Task: estimate the r2SCAN result for AuCd-type MoIr.
Answer: density 16.24 g/cm³, energy above competing phases -69 meV/atom, cohesive energy 6.72 eV/atom and states at Fermi level 0.65 per eV per atom

Task: estimate the r2SCAN result for DyZnGa [P63/mmc, hexagonal].
Answer: bulk modulus 82 GPa

Task: estimate the derived from the RPA on the spins' coupling (on r2SCAN+U's orbitals) result for TbCrO4 [I41/a, tetragonal].
Answer: lead of the best antiparallel order over parallel spins by the RPA 8.1 meV per magnetic atom

Task: estimate the r2SCAN result for the (112) Sc2NbNi9 surface [P4/mmm, tetragonal].
Answer: work function 4.23 eV